RhSi3P2 (P1)
functional: r2SCAN meta-GGA
energy above hull: 75 meV/atom
cohesive energy: 4.77 eV/atom
density: 4.15 g/cm³

NaBaSb (P-62m)
functional: HSE06 hybrid DFT
calculated least direct gap: 1.35 eV
calculated band gap with spin-orbit coupling: 1.22 eV
calculated least direct gap with spin-orbit coupling: 1.22 eV

Na3Sr2NpS6 (C2/m)
functional: r2SCAN+rVV10
electron density of states mass: 7.7 m_e
effective density of conduction states at 300 K: 5.4e+20 per cm³
distance to the next conduction band of its spin: 0.00 eV
hole mass: 7.9 m_e
hole density of states mass: 6.2 m_e
effective density of valence states at 300 K: 3.9e+20 per cm³

eta-Ti4Fe2O
functional: r2SCAN meta-GGA
unscreened plasma energy of free electrons: 1.46 eV
lowest plasmon: 14.95 eV
sunlight absorbed by an opaque piece: 43 %
daylight through a 10 nm film: 21 %
mean interband ε2 from 800 to 2500 nm: 44

RhGeTe4 (C2/m)
functional: r2SCAN+rVV10
interband ε2 (0.5 eV): 38
interband ε2 (0.75 eV): 39
interband ε2 (1 eV): 37
interband ε2 (1.25 eV): 42
interband ε2 (1.5 eV): 35
interband ε2 (2 eV): 26

Ba2ErPuO6 (C2/m)
functional: r2SCAN meta-GGA
nearest neighbours (Pu–O): 2.14 Å
nearest neighbours (Er–O): 2.22 Å
nearest neighbours (Ba–O): 2.71 Å

pentaerythritol (C5H12O4)
functional: r2SCAN+rVV10
calculated band gap: 5.65 eV

HfCo3P2 (C2/m)
functional: r2SCAN meta-GGA
volume: 12.0 Å³ per atom

Li2SiSeS2 (Cmc21)
functional: r2SCAN meta-GGA
energy above hull: 1 meV/atom
cohesive energy: 3.85 eV/atom
density: 2.47 g/cm³

CsLiMnCl6 (P312)
functional: HSE06 hybrid DFT
calculated band gap: 2.29 eV

Ba2MgZn7 (P-4m2)
functional: r2SCAN meta-GGA
reflectance (450 nm): 58 %
reflectance (550 nm): 55 %
reflectance (633 nm): 66 %
reflectance (650 nm): 66 %

Ca3PdSi3 (Cmcm)
functional: r2SCAN meta-GGA
unscreened plasma energy of free electrons: 1.82 eV
least unscreened plasma energy over polarisations: 1.08 eV
lowest plasmon: 14.27 eV
sunlight absorbed by an opaque piece: 51 %
daylight through a 10 nm film: 30 %
width of hyperbolic range: 0.00 eV